First-principles data

Within WC, PtN2 (Pa-3) (-1.6% biaxial strain in the (001) plane) (remark: doubtful) is found to have a harmonic mean of the directional hole effective masses of 0.272 mₑ.
Cd2Pb2SeTe3 (Amm2, no. 38) was studied in r2SCAN, where its harmonic mean of the directional hole effective masses equals 0.582 mₑ and its median optical transition energy equals 3.924 eV.
SnGeSi4N8 (Pm) (-0.5% uniaxial strain along [100]) was studied in r2SCAN, where its harmonic mean of the directional hole effective masses equals 1.407 mₑ.
the calcium aluminum phosphide CaAl2P2 (P63/mmc, no. 194) was studied in r2SCAN, where its harmonic mean of the directional hole effective masses equals 0.249 mₑ, its shear modulus (VRH average) equals 52.30 GPa, its Young's modulus E in the Hill approximation equals 126.8 GPa, its elastic constant C11 equals 151.6 GPa and its elastic constant C12 equals 37.91 GPa.
CO2 (C2221) was studied in LDA (remark: doubtful), where its harmonic mean of the directional hole effective masses equals 2.117 mₑ.
Within LDA, GeSeSnTe (P63mc, no. 186) is found to have a harmonic mean of the directional hole effective masses of 0.443 mₑ.
Within AM05, Lu2SSe2 (Immm, no. 71) (-2% uniaxial strain along [001]) is found to have a harmonic mean of the directional hole effective masses of 0.326 mₑ.
Within r2SCAN, InAlTe2 (Cm) (remark: doubtful) is found to have a harmonic mean of the directional hole effective masses of 0.526 mₑ.
Within PBEsol, Cd2Pb2SSe3 (Cm, no. 8) (at 3 GPa) (remark: doubtful: the gap is so narrow that the bands may be inverted) is found to have a harmonic mean of the directional hole effective masses of 0.404 mₑ.
Within PBEsol, Cd5OTe4 (I-4m2, no. 119) (at 2 GPa) is found to have a harmonic mean of the directional hole effective masses of 0.632 mₑ.
C16H11ClO (P1) (-1% biaxial strain in the (001) plane) was studied in r²SCAN+D3(BJ), where its harmonic mean of the directional hole effective masses equals 2.481 mₑ, its strain-induced change in total energy equals 0.103 meV atom⁻¹ and its avg. in-plane stress (+ = tension) equals -0.194 GPa.
Within PBEsol, the calcium lanthanum sodium selenide Ca2LaNaSe4 (Cmmm, no. 65) (on the lattice of Ca2LaAgSe4) is found to have a harmonic mean of the directional hole effective masses of 0.538 mₑ.
Within PBEsol, the potassium lanthanum zirconium oxide KLaZr2O6 (P4/mmm, no. 123) (remark: doubtful) is found to have a harmonic mean of the directional hole effective masses of 1.584 mₑ.
Ba3GeTe4 (P4/mmm, no. 123) was studied in r2SCAN, where its harmonic mean of the directional hole effective masses equals 0.488 mₑ and its median optical transition energy equals 3.070 eV.
CF3I3Si (C2/m, no. 12) was studied in r²SCAN+D3(BJ), where its harmonic mean of the directional hole effective masses equals 1.667 mₑ.
Within vdW-DF3-opt1, BrC5Cl2I2N (P21/c, no. 14) is found to have a harmonic mean of the directional hole effective masses of 1.712 mₑ.
C3H6N8 (P-1, no. 2) (+2% biaxial strain in the (001) plane) was studied in r²SCAN+D4 (remark: doubtful), where its harmonic mean of the directional hole effective masses equals 3.254 mₑ.
Within r²SCAN+D3(BJ), cyanogen (Pbca, no. 61) (at 1 GPa) is found to have a harmonic mean of the directional hole effective masses of 2.511 mₑ.
Sn3Si2GeN8 (Cm) was studied in MVS, where its harmonic mean of the directional hole effective masses equals 0.720 mₑ.
Within r2SCAN, AgAlIBr3 (P1) (remark: doubtful) is found to have a harmonic mean of the directional hole effective masses of 1.582 mₑ.
Within r²SCAN+D3(BJ), C8H8ClNO6 (P-1, no. 2) (at 4 GPa) (remark: doubtful) is found to have a harmonic mean of the directional hole effective masses of 3.013 mₑ.
Within optB88-vdW, Al2GeS (I-42d) (at 6 GPa) is found to have a harmonic mean of the directional hole effective masses of 0.542 mₑ.
GeSSnTe (Pm, no. 6) (+3% uniaxial strain along [010], other dimensions held) was studied in rev-vdW-DF2, where its harmonic mean of the directional hole effective masses equals 0.237 mₑ, its strain-induced change in total energy equals 4.587 meV atom⁻¹ and its tension-positive uniaxial stress equals 1.905 GPa.
Within PBEsol, the zinc gallium tin oxide ZnGa2SnO6 (R3, no. 146) (+2% uniaxial strain along [11-20]) is found to have a harmonic mean of the directional hole effective masses of 1.897 mₑ, a strain-induced change in total energy of 2.831 meV atom⁻¹ and a tension-positive uniaxial stress of 4.499 GPa.
YNbIr2Sb2 (Pmn21) was studied in r2SCAN, where its harmonic mean of the directional hole effective masses equals 0.524 mₑ.
the magnesium titanium selenide Mg6TiSe8 (Fm-3m, no. 225) was studied in PBEsol+U, where its harmonic mean of the directional hole effective masses equals 0.418 mₑ, its shear modulus (VRH average) equals 36.59 GPa, its Young's modulus E in the Hill approximation equals 90.03 GPa, its elastic constant C11 equals 108.9 GPa and its elastic constant C12 equals 28.96 GPa.
Within r²SCAN+D3(BJ), C7H4Br2Se (P21/m, no. 11) (remark: doubtful) is found to have a harmonic mean of the directional hole effective masses of 3.014 mₑ.
SeO2 (P212121) (at 1 GPa) was studied in r²SCAN+D3(BJ) (remark: doubtful), where its harmonic mean of the directional hole effective masses equals 4.485 mₑ.
Within GLLB-SC, CaNaAuGeS4 (C2) (-4.5% biaxial strain in the (010) plane, other dimensions held) is found to have a harmonic mean of the directional hole effective masses of 0.936 mₑ.
Within r²SCAN-L, FINa (I4/mmm, no. 139) is found to have a harmonic mean of the directional hole effective masses of 0.853 mₑ.
N6Sb4Se (Pnnm, no. 58) was studied in TASK, where its harmonic mean of the directional hole effective masses equals 2.264 mₑ.
Cs2SeS2 (Cmc21) (-3% uniaxial strain along [001]) was studied in PBEsol, where its harmonic mean of the directional hole effective masses equals 2.120 mₑ, its strain-induced change in total energy equals 2.019 meV atom⁻¹ and its tension-positive uniaxial stress equals -0.631 GPa.